Compound, Symmetry, Method, n(K 3p) per atom summed over filled states, Centroid of the occupied K 3p PDOS (E_VBM = 0) [eV], n(V 3d) per atom summed over filled states, Centroid of the occupied V 3d PDOS (E_VBM = 0) [eV], n(H 1s) per atom summed over filled states, Centroid of the occupied H 1s PDOS (E_VBM = 0) [eV]
KVO₂(SO₄)·H₂O, "P2₁2₁2₁, orthorhombic", DFT (r2SCAN), 6.0, -10.73, 2.9, -3.38, 0.3, -6.81